DFT results

compound	case	theory	remark	result
hexagonal wurtzite AlN having Ca on 12.5% of its cation sites and compensating vacancies on 4.17% of its N sites	no applied stress, one SQS realization with cell contents Al42Ca6N46, uniformly poled (one domain)	GGA-PBEsol	the same calculation in r2SCAN+rVV10 missed its lab check	piezoelectric constant d33 10.4 pm/V; piezoelectric constant d31 -4.4 pm/V; piezoelectric constant d15 -4.9 pm/V; piezoelectric constant d33,f of a clamped film (along c) 6.94 pm/V
bare TiN(100) slab	tricarbonyl(cycloheptatriene)molybdenum adsorbed on a full inhibitor layer of butanal (bound by butanal → C4H7O* + ½ H2; 5.6 per nm²), surface cell area 1.78 nm², p = 10 Pa	transition-state theory on r2SCAN+rVV10	not checked against measurements; its electronic state is in doubt; with estimated vibrations	log10 of the equilibrium fractional coverage by the intact molecule, ignoring reactions (250 °C) -9.0